First-principles data

WC gives Heusler ZrAu2In in Fm-3m a lowest zone-centre optic mode frequency (negative when imaginary) of 92.61 cm-1.

r2SCAN gives bismuth oxyselenide (Bi2O2Se) in I4/mmm (under uniaxial strain of +1% in the [001] direction) a lowest zone-centre optic mode frequency (negative when imaginary) of 13.30 cm-1.

PBEsol predicts that CdBeSSe in P3m1 has a lowest zone-centre optic mode frequency (negative when imaginary) of 29.60 cm-1, a one-third of the trace of the high-frequency dielectric tensor of 6.257, a long-wavelength index of refraction (isotropic average) of 2.501 and a birefringence (ne − no) of 0.133.

PBEsol gives InAlSe3 in R32 a lowest zone-centre optic mode frequency (negative when imaginary) of 60.12 cm-1.